DFT results

With PBEsol, we obtain for YZr3N4 (Pm-3m) an enthalpy of formation of -1.93 eV per atom.
Calculations on ZnCoPtZr (I-4m2, #119) with HSE06 yield an enthalpy of formation of -0.79 eV per atom.
With vdW-DF3-opt2, we obtain for Ga5PAs3Sb (R3m, #160) an enthalpy of formation of -0.26 eV per atom.
With r2SCAN+D3(BJ), we obtain for ordered Au2Te0.5Se0.5 (P4mm, #99) an enthalpy of formation of 0.03 eV per atom.
Calculations on Pt4Ru2Sc3Zr3 (I4/mmm, #139) with r2SCAN+D3(BJ)+SOC yield an enthalpy of formation of -1.02 eV per atom.
Calculations on AlHg2AuS4 (I-42m, #121) with HSE06 yield an enthalpy of formation of -0.48 eV per atom.
Calculations on CdBe3Se2Te2 (C2, #5) with SevenNet-0 (machine-learned potential) yield an enthalpy of formation of -0.53 eV per atom.
With HSE06, we obtain for ordered Rb2Se0.5Te0.5 (R-3m, #166) an enthalpy of formation of -1.13 eV per atom.
With OFR2, we obtain for GaIn2P3 (R3, #146) an enthalpy of formation of -0.33 eV per atom.
Calculations on Sr3BaAsSbBr2 (Pm, #6) with PBEsol yield an enthalpy of formation of -1.59 eV per atom.
With r2SCAN, we obtain for Pd5SiP (P4/mmm, #123) an enthalpy of formation of -0.48 eV per atom.
Calculations on InGaSbAs (Cc) with PET-MAD-S 1.6 (machine-learned potential) yield an enthalpy of formation of -0.30 eV per atom.
Calculations on ZrTiSe3Te (P3m1, #156) with rVV10 yield an enthalpy of formation of -1.05 eV per atom.
Calculations on GaV2C (R3m, #160) with PET-OMat-S (machine-learned potential) yield an enthalpy of formation of -0.52 eV per atom.
Calculations on AlPd2Y3 (P4/mmm, #123) with rVV10 (remark: doubtful: it includes the strain energy of another functional's geometry) yield an enthalpy of formation of -0.73 eV per atom.
Calculations on AlNaSe2 (R3m, #160) with PET-OMat-S (machine-learned potential) yield an enthalpy of formation of -0.98 eV per atom.
Calculations on MoHf3C2Si2 (P3m1, #156) with SCAN+rVV10 yield an enthalpy of formation of -0.70 eV per atom.
Calculations on ZnRhHf2 (P4/mmm, #123) with r2SCAN+SOC yield an enthalpy of formation of -0.55 eV per atom.
With PBEsol, we obtain for SnMg2Se4 (I-42m, #121) an enthalpy of formation of -0.79 eV per atom.
Calculations on Ba2CdBi2 (Cmc21) with AM05 (remark: doubtful: it includes the strain energy of another functional's geometry) yield an enthalpy of formation of -0.76 eV per atom.
With r2SCAN+rVV10, we obtain for SnPt2S2Te4 (C2/m) an enthalpy of formation of -0.43 eV per atom.
Calculations on CrTi4 (I4/m, #87) with HSE06 yield an enthalpy of formation of 0.21 eV per atom.
Calculations on HgCd2MgSe4 (Amm2, #38) with r2SCAN yield an enthalpy of formation of -0.81 eV per atom.
With LDA, we obtain for Ca2Ir2ZnSi (P4mm) an enthalpy of formation of -0.64 eV per atom.